DFT results

Q: What does r²SCAN give for AlTiRu2 [I4/mmm]?
A: The K_0 is 227 GPa.